First-principles data

Compound, Symmetry, Theory, Remark, Result
CaNiF5, No. 15, DFT-r2SCAN, -, elongation of the equilibrium crystal habit 1.05; equilibrium crystal shape (ECS) flatness 1.19; mean surface energy of the equilibrium morphology 0.522 J/m²; formation energy E_f of 5 nm NPs -2.841 eV/atom; sphericity of the equilibrium crystal shape 0.87
Zr3ZnC, No. 63, DFT-r2SCAN, -, elongation of the equilibrium crystal habit 1.08; equilibrium crystal shape (ECS) flatness 1.201; percentage area of the main crystallographic form in the equilibrium habit 26 %; mean surface energy of the equilibrium morphology 1.89 J/m²; formation energy E_f of 5 nm NPs -0.327 eV/atom; sphericity of the equilibrium crystal shape 0.94
Mg3ZnSe4, No. 215, r2SCAN+rVV10, -, elongation of the equilibrium crystal habit 1; equilibrium crystal shape (ECS) flatness 1; percentage area of the main crystallographic form in the equilibrium habit 100 %; mean surface energy of the equilibrium morphology 0.608 J/m²; formation energy E_f of 5 nm NPs -1.155 eV/atom; sphericity of the equilibrium crystal shape 0.90
Li2Ni2C, No. 123, r2SCAN+rVV10, -, elongation of the equilibrium crystal habit 1; equilibrium crystal shape (ECS) flatness 1.25; percentage area of the main crystallographic form in the equilibrium habit 30 %; mean surface energy of the equilibrium morphology 1.38 J/m²; formation energy E_f of 5 nm NPs 0.086 eV/atom; sphericity of the equilibrium crystal shape 0.92
Ce3Cr2N6, No. 139, DFT-r2SCAN, -, elongation of the equilibrium crystal habit 1.09; equilibrium crystal shape (ECS) flatness 1; percentage area of the main crystallographic form in the equilibrium habit 28 %; mean surface energy of the equilibrium morphology 1.35 J/m²; formation energy E_f of 5 nm NPs -1.211 eV/atom; sphericity of the equilibrium crystal shape 0.97
Mn3CrSe6, No. 148, DFT-r2SCAN, -, elongation of the equilibrium crystal habit 1; equilibrium crystal shape (ECS) flatness 1.19; mean surface energy of the equilibrium morphology 0.44 J/m²; formation energy E_f of 5 nm NPs -0.688 eV/atom; sphericity of the equilibrium crystal shape 0.901
La4B2N5, C2/m, DFT-r2SCAN, -, elongation of the equilibrium crystal habit 1.16; equilibrium crystal shape (ECS) flatness 1.061; percentage area of the main crystallographic form in the equilibrium habit 29 %; mean surface energy of the equilibrium morphology 1.14 J/m²; formation energy E_f of 5 nm NPs -1.389 eV/atom; sphericity of the equilibrium crystal shape 0.92
Ti5Sb3, Pnma, r2SCAN+rVV10, -, elongation of the equilibrium crystal habit 1.13; equilibrium crystal shape (ECS) flatness 1.06; percentage area of the main crystallographic form in the equilibrium habit 23 %; mean surface energy of the equilibrium morphology 1.329 J/m²; formation energy E_f of 5 nm NPs -0.381 eV/atom
Mn3Co3Ga2, No. 47, DFT-r2SCAN, -, elongation of the equilibrium crystal habit 1.02; equilibrium crystal shape (ECS) flatness 1.05; mean surface energy of the equilibrium morphology 1.757 J/m²; formation energy E_f of 5 nm NPs -0.028 eV/atom; sphericity of the equilibrium crystal shape 0.93
Ni5Ga6, No. 71, DFT-r2SCAN, -, elongation of the equilibrium crystal habit 1; equilibrium crystal shape (ECS) flatness 1.01; percentage area of the main crystallographic form in the equilibrium habit 45 %; mean surface energy of the equilibrium morphology 1.279 J/m²; formation energy E_f of 5 nm NPs -0.241 eV/atom; sphericity of the equilibrium crystal shape 0.94
zincblende mercuric telluride, -, r2SCAN+rVV10, -, elongation of the equilibrium crystal habit 1; equilibrium crystal shape (ECS) flatness 1; percentage area of the main crystallographic form in the equilibrium habit 53 %; mean surface energy of the equilibrium morphology 0.25 J/m²; formation energy E_f of 5 nm NPs -0.091 eV/atom; sphericity of the equilibrium crystal shape 0.93
Ba3Ta2S7, No. 139, r2SCAN+rVV10, -, elongation of the equilibrium crystal habit 1; equilibrium crystal shape (ECS) flatness 1.316; percentage area of the main crystallographic form in the equilibrium habit 39 %; mean surface energy of the equilibrium morphology 0.63 J/m²; formation energy E_f of 5 nm NPs -1.732 eV/atom; sphericity of the equilibrium crystal shape 0.89
Li2OsO4, No. 2, r2SCAN+rVV10, -, elongation of the equilibrium crystal habit 1.04; equilibrium crystal shape (ECS) flatness 1.39; percentage area of the main crystallographic form in the equilibrium habit 37 %; mean surface energy of the equilibrium morphology 0.73 J/m²; formation energy E_f of 5 nm NPs -1.584 eV/atom; sphericity of the equilibrium crystal shape 0.872
Sb3Te2Se2, C2/m, r2SCAN+rVV10, -, elongation of the equilibrium crystal habit 1.05; equilibrium crystal shape (ECS) flatness 1.318; percentage area of the main crystallographic form in the equilibrium habit 36 %; mean surface energy of the equilibrium morphology 0.26 J/m²; formation energy E_f of 5 nm NPs -0.061 eV/atom; sphericity of the equilibrium crystal shape 0.91
ZrSi2O6, No. 15, DFT-r2SCAN, -, elongation of the equilibrium crystal habit 1.203; equilibrium crystal shape (ECS) flatness 1.04; percentage area of the main crystallographic form in the equilibrium habit 43 %; mean surface energy of the equilibrium morphology 0.99 J/m²; formation energy E_f of 5 nm NPs -3.121 eV/atom; sphericity of the equilibrium crystal shape 0.86
Li5BaAg2, Immm, r2SCAN+rVV10, -, elongation of the equilibrium crystal habit 1.01; equilibrium crystal shape (ECS) flatness 1.042; mean surface energy of the equilibrium morphology 0.57 J/m²; formation energy E_f of 5 nm NPs 0.028 eV/atom; sphericity of the equilibrium crystal shape 0.95
Y3Si2, No. 127, DFT-r2SCAN, -, elongation of the equilibrium crystal habit 1.02; equilibrium crystal shape (ECS) flatness 1; percentage area of the main crystallographic form in the equilibrium habit 39 %; mean surface energy of the equilibrium morphology 1.26 J/m²; formation energy E_f of 5 nm NPs -0.545 eV/atom; sphericity of the equilibrium crystal shape 0.97
Y5Hf3N8, R-3m, DFT-r2SCAN, -, elongation of the equilibrium crystal habit 1.01; equilibrium crystal shape (ECS) flatness 1; percentage area of the main crystallographic form in the equilibrium habit 100 %; mean surface energy of the equilibrium morphology 1.345 J/m²; formation energy E_f of 5 nm NPs -1.807 eV/atom; sphericity of the equilibrium crystal shape 0.81
Ba3Nb2O7, No. 139, r2SCAN+rVV10, -, elongation of the equilibrium crystal habit 1; equilibrium crystal shape (ECS) flatness 1.85; percentage area of the main crystallographic form in the equilibrium habit 47 %; mean surface energy of the equilibrium morphology 1.038 J/m²; formation energy E_f of 5 nm NPs -3.003 eV/atom; sphericity of the equilibrium crystal shape 0.85
Sc4O, Cmce, DFT-r2SCAN, with most of the surface rearranged, elongation of the equilibrium crystal habit 1.06; equilibrium crystal shape (ECS) flatness 1.03; percentage area of the main crystallographic form in the equilibrium habit 31 %; mean surface energy of the equilibrium morphology 1.295 J/m²; formation energy E_f of 5 nm NPs -1.068 eV/atom; sphericity of the equilibrium crystal shape 0.95
Sc2FeSi2, No. 12, DFT-r2SCAN, -, elongation of the equilibrium crystal habit 1.16; equilibrium crystal shape (ECS) flatness 1.167; percentage area of the main crystallographic form in the equilibrium habit 23 %; mean surface energy of the equilibrium morphology 1.58 J/m²; formation energy E_f of 5 nm NPs -0.511 eV/atom; sphericity of the equilibrium crystal shape 0.92
Li6TlPb, R-3m, r2SCAN+rVV10, -, elongation of the equilibrium crystal habit 1; equilibrium crystal shape (ECS) flatness 1; mean surface energy of the equilibrium morphology 0.719 J/m²; formation energy E_f of 5 nm NPs -0.212 eV/atom; sphericity of the equilibrium crystal shape 0.96
SmCr4Al8, No. 139, r2SCAN+rVV10, -, elongation of the equilibrium crystal habit 1; equilibrium crystal shape (ECS) flatness 1; percentage area of the main crystallographic form in the equilibrium habit 27 %; mean surface energy of the equilibrium morphology 1.80 J/m²; formation energy E_f of 5 nm NPs -0.074 eV/atom; sphericity of the equilibrium crystal shape 0.97
MgAs2O6, No. 162, r2SCAN+rVV10, -, elongation of the equilibrium crystal habit 1; equilibrium crystal shape (ECS) flatness 1.48; percentage area of the main crystallographic form in the equilibrium habit 51 %; mean surface energy of the equilibrium morphology 1.26 J/m²; formation energy E_f of 5 nm NPs -1.741 eV/atom; sphericity of the equilibrium crystal shape 0.93
Sc6MoO12, No. 148, DFT-r2SCAN, -, elongation of the equilibrium crystal habit 1; equilibrium crystal shape (ECS) flatness 1.21; percentage area of the main crystallographic form in the equilibrium habit 64 %; mean surface energy of the equilibrium morphology 0.968 J/m²; formation energy E_f of 5 nm NPs -3.397 eV/atom; sphericity of the equilibrium crystal shape 0.85
BaInAs, No. 62, DFT-r2SCAN, -, elongation of the equilibrium crystal habit 1; equilibrium crystal shape (ECS) flatness 1.01; percentage area of the main crystallographic form in the equilibrium habit 32 %; mean surface energy of the equilibrium morphology 0.55 J/m²; formation energy E_f of 5 nm NPs -0.870 eV/atom; sphericity of the equilibrium crystal shape 0.93
Nb3Cr3C, No. 227, DFT-r2SCAN, -, elongation of the equilibrium crystal habit 1; equilibrium crystal shape (ECS) flatness 1; mean surface energy of the equilibrium morphology 3.00 J/m²; formation energy E_f of 5 nm NPs 0.203 eV/atom; sphericity of the equilibrium crystal shape 0.96
HfNi4P2, P42/mnm, DFT-r2SCAN, -, elongation of the equilibrium crystal habit 1; equilibrium crystal shape (ECS) flatness 1.06; mean surface energy of the equilibrium morphology 1.90 J/m²; formation energy E_f of 5 nm NPs -0.622 eV/atom; sphericity of the equilibrium crystal shape 0.95; proportion of the equilibrium crystal habit covered by {001} faces 3.9 %
Hf3TaGa2, Fmm2, DFT-r2SCAN, -, elongation of the equilibrium crystal habit 1.02; equilibrium crystal shape (ECS) flatness 1.056; mean surface energy of the equilibrium morphology 2.16 J/m²; formation energy E_f of 5 nm NPs -0.123 eV/atom; sphericity of the equilibrium crystal shape 0.96
Sr5Bi3O12, No. 2, DFT-r2SCAN, -, elongation of the equilibrium crystal habit 1.06; equilibrium crystal shape (ECS) flatness 1.046; percentage area of the main crystallographic form in the equilibrium habit 16 %; mean surface energy of the equilibrium morphology 0.90 J/m²; formation energy E_f of 5 nm NPs -2.035 eV/atom
Ba3Ir2Zn7, No. 139, r2SCAN+rVV10, -, elongation of the equilibrium crystal habit 1; equilibrium crystal shape (ECS) flatness 1.746; percentage area of the main crystallographic form in the equilibrium habit 45 %; mean surface energy of the equilibrium morphology 0.73 J/m²; formation energy E_f of 5 nm NPs -0.107 eV/atom; sphericity of the equilibrium crystal shape 0.86
AgZn2InTe4, I-42m, r2SCAN+rVV10, -, elongation of the equilibrium crystal habit 1; equilibrium crystal shape (ECS) flatness 1.01; percentage area of the main crystallographic form in the equilibrium habit 58 %; mean surface energy of the equilibrium morphology 0.42 J/m²; formation energy E_f of 5 nm NPs -0.315 eV/atom; sphericity of the equilibrium crystal shape 0.92